First-principles data

1. AuCs3F6 (P4/mnc): r2SCAN shifted to the HSE06 gap long-wavelength refractive index 1.56, ε∞ 2.44, refractive index n (λ = 589 nm) 1.58, Δn(λ → ∞) 0.083, 589 nm birefringence 0.091, Abbe coefficient 53
2. MgScInI6 (P312): r2SCAN+rVV10 shifted to the HSE06 gap long-wavelength refractive index 2.22, ε∞ 4.94, refractive index n (λ = 589 nm) 2.41, Δn(λ → ∞) 0.013, 589 nm birefringence 0.037, energy at which direct absorption first reaches 1 per micrometre 2.56 eV
3. Ruddlesden-Popper Mn2K3F7: r2SCAN+U shifted to the HSE06 gap long-wavelength refractive index 1.45, ε∞ 2.10, refractive index n (λ = 589 nm) 1.46, Δn(λ → ∞) 0.002, 589 nm birefringence 0.002, Abbe coefficient 77
4. CuH10P4O16 (P-1): r2SCAN+rVV10 shifted to the HSE06 gap long-wavelength refractive index 1.55, ε∞ 2.40, refractive index n (λ = 589 nm) 1.56, Δn(λ → ∞) 0.055, 589 nm birefringence 0.058, Abbe coefficient 81
5. SnMnLaCaO6 (P1): r2SCAN+U shifted to the HSE06 gap long-wavelength refractive index 2.08, ε∞ 4.31, refractive index n (λ = 589 nm) 2.15, Δn(λ → ∞) 0.079, 589 nm birefringence 0.081, energy at which direct absorption first reaches 1 per micrometre 2.83 eV
6. MnZrV2O6 (P1): r2SCAN+U shifted to the HSE06 gap long-wavelength refractive index 2.23, ε∞ 4.95, refractive index n (λ = 589 nm) 2.38, Δn(λ → ∞) 0.144, 589 nm birefringence 0.241, energy at which direct absorption first reaches 1 per micrometre 2.49 eV
7. CuMoTeO6 (P21212): r2SCAN+rVV10 shifted to the HSE06 gap long-wavelength refractive index 2.12, ε∞ 4.49, refractive index n (λ = 589 nm) 2.17, Δn(λ → ∞) 0.155, 589 nm birefringence 0.172, Abbe coefficient 27
8. Cr2K2AsSe6 (C2/m): r2SCAN+rVV10 shifted to the HSE06 gap long-wavelength refractive index 2.98, ε∞ 8.86, refractive index n (λ = 589 nm) 3.46, Δn(λ → ∞) 0.569, 589 nm birefringence 1.018, energy at which direct absorption first reaches 1 per micrometre 1.08 eV
9. Mo4YNa5O16 (I41/a): r2SCAN shifted to the HSE06 gap long-wavelength refractive index 1.90, ε∞ 3.61, refractive index n (λ = 589 nm) 1.94, Δn(λ → ∞) 0.003, 589 nm birefringence 0.004, Abbe coefficient 30
10. In2AgPSe2 (I-4m2): r2SCAN+rVV10 shifted to the HSE06 gap long-wavelength refractive index 2.86, ε∞ 8.19, refractive index n (λ = 589 nm) 3.02, Δn(λ → ∞) 0.025, 589 nm birefringence 0.166, energy at which direct absorption first reaches 1 per micrometre 0.89 eV
11. CaSeO4 (P6422): r2SCAN shifted to the HSE06 gap long-wavelength refractive index 1.62, ε∞ 2.63, refractive index n (λ = 589 nm) 1.64, Δn(λ → ∞) 0.065, 589 nm birefringence 0.069, Abbe coefficient 55
12. Pu3PbK4O12 (Im-3m): r2SCAN shifted to the HSE06 gap long-wavelength refractive index 2.35, ε∞ 5.52, refractive index n (λ = 589 nm) 2.93, energy at which direct absorption first reaches 1 per micrometre 2.22 eV, computed excess of the optical onset over the energy gap 0.22 eV, energy at which direct absorption first reaches 10 per micrometre 2.25 eV
13. Na2FrF3 (I4/mmm): r2SCAN shifted to the HSE06 gap+SOC long-wavelength refractive index 1.48, ε∞ 2.19, refractive index n (λ = 589 nm) 1.49, Δn(λ → ∞) 0.013, 589 nm birefringence 0.014, Abbe coefficient 74
14. PaPdRbS3 (Cmcm): r2SCAN+rVV10 shifted to the HSE06 gap long-wavelength refractive index 2.72, ε∞ 7.42, refractive index n (λ = 589 nm) 3.40, Δn(λ → ∞) 0.647, 589 nm birefringence 1.895, energy at which direct absorption first reaches 1 per micrometre 1.89 eV
15. Ba3ZnIrO6 (C2/c): r2SCAN shifted to the HSE06 gap long-wavelength refractive index 2.26, ε∞ 5.12, refractive index n (λ = 589 nm) 1.96, Δn(λ → ∞) 0.326, 589 nm birefringence 0.380, energy at which direct absorption first reaches 1 per micrometre 1.51 eV
16. SnLiCl3 (R3c): r2SCAN+rVV10 shifted to the HSE06 gap long-wavelength refractive index 1.97, ε∞ 3.86, refractive index n (λ = 589 nm) 2.03, Δn(λ → ∞) 0.016, 589 nm birefringence 0.023, Abbe coefficient 21
17. LaPb2NaBr8 (P2/m): r2SCAN+rVV10 shifted to the HSE06 gap long-wavelength refractive index 2.00, ε∞ 4.01, refractive index n (λ = 589 nm) 2.08, Δn(λ → ∞) 0.034, 589 nm birefringence 0.037, Abbe coefficient 18
18. MnGeS3O12 (R3c): r2SCAN+U shifted to the HSE06 gap long-wavelength refractive index 1.63, ε∞ 2.67, refractive index n (λ = 589 nm) 1.65, Δn(λ → ∞) 0.002, 589 nm birefringence 0.002, Abbe coefficient 60
19. KRbAs2P (Fmmm): r2SCAN+rVV10 shifted to the HSE06 gap long-wavelength refractive index 2.70, ε∞ 7.29, refractive index n (λ = 589 nm) 2.14, Δn(λ → ∞) 0.920, 589 nm birefringence 0.587, energy at which direct absorption first reaches 1 per micrometre 1.41 eV
20. C10H8Br2Fe (P21): r2SCAN+rVV10 shifted to the HSE06 gap long-wavelength refractive index 1.82, ε∞ 3.32, refractive index n (λ = 589 nm) 1.85, Δn(λ → ∞) 0.125, 589 nm birefringence 0.141, Abbe coefficient 37
21. kyawthuite (BiSbO4) (C2/c): r2SCAN shifted to the HSE06 gap long-wavelength refractive index 2.19, ε∞ 4.78, refractive index n (λ = 589 nm) 2.26, Δn(λ → ∞) 0.076, 589 nm birefringence 0.090, Abbe coefficient 23
22. SrS2 (C2/c): r2SCAN+rVV10 shifted to the HSE06 gap long-wavelength refractive index 2.23, ε∞ 4.97, refractive index n (λ = 589 nm) 2.35, Δn(λ → ∞) 0.510, 589 nm birefringence 0.638, energy at which direct absorption first reaches 1 per micrometre 3.02 eV
23. Rb2Pb2Ge2O7 (P-3m1): r2SCAN shifted to the HSE06 gap long-wavelength refractive index 1.87, ε∞ 3.50, refractive index n (λ = 589 nm) 1.92, Δn(λ → ∞) 0.036, 589 nm birefringence 0.049, Abbe coefficient 23
24. LaKSiO4 (Pnma): r2SCAN shifted to the HSE06 gap long-wavelength refractive index 1.77, ε∞ 3.12, refractive index n (λ = 589 nm) 1.79, Δn(λ → ∞) 0.036, 589 nm birefringence 0.037, Abbe coefficient 57 [expt.: LaKSiO4 (phase not stated): refractive index 1.867 (at 589 nm, middle principal value)]
25. NpBi2Rb3Te6 (C2/m): r2SCAN+rVV10 shifted to the HSE06 gap long-wavelength refractive index 2.79, ε∞ 7.80, refractive index n (λ = 589 nm) 3.17, Δn(λ → ∞) 0.249, 589 nm birefringence 0.414, energy at which direct absorption first reaches 1 per micrometre 2.60 eV
26. KBi2CuS4 (Cmc21): r2SCAN shifted to the HSE06 gap+SOC long-wavelength refractive index 3.31, ε∞ 10.9, refractive index n (λ = 589 nm) 3.95, Δn(λ → ∞) 0.182, 589 nm birefringence 0.217, energy at which direct absorption first reaches 1 per micrometre 1.03 eV
27. SnSrOTe (Pbcm): r2SCAN+rVV10 shifted to the HSE06 gap long-wavelength refractive index 2.55, ε∞ 6.52, refractive index n (λ = 589 nm) 2.87, Δn(λ → ∞) 0.249, 589 nm birefringence 0.379, energy at which direct absorption first reaches 1 per micrometre 2.35 eV
28. InCo4CuSe8 (F-43m): r2SCAN shifted to the HSE06 gap long-wavelength refractive index 3.63, ε∞ 13.2, refractive index n (λ = 589 nm) 5.11, energy at which direct absorption first reaches 1 per micrometre 1.62 eV, computed excess of the optical onset over the energy gap 0.74 eV, energy at which direct absorption first reaches 10 per micrometre 1.91 eV
29. AlS (Pnnm): r2SCAN shifted to the HSE06 gap long-wavelength refractive index 2.30, ε∞ 5.27, refractive index n (λ = 589 nm) 2.44, Δn(λ → ∞) 0.032, 589 nm birefringence 0.027, energy at which direct absorption first reaches 1 per micrometre 2.74 eV
30. TiCs2P4O13 (P-1): r2SCAN shifted to the HSE06 gap long-wavelength refractive index 1.65, ε∞ 2.72, refractive index n (λ = 589 nm) 1.67, Δn(λ → ∞) 0.055, 589 nm birefringence 0.065, Abbe coefficient 36
31. BiTaF8 (P21/m): r2SCAN shifted to the HSE06 gap+SOC long-wavelength refractive index 1.64, ε∞ 2.70, refractive index n (λ = 589 nm) 1.66, Δn(λ → ∞) 0.046, 589 nm birefringence 0.050, Abbe coefficient 45
32. TbKCs2F6 (I4/m): r2SCAN shifted to the HSE06 gap long-wavelength refractive index 1.47, ε∞ 2.17, refractive index n (λ = 589 nm) 1.48, Δn(λ → ∞) 0.001, 589 nm birefringence 0.001, Abbe coefficient 88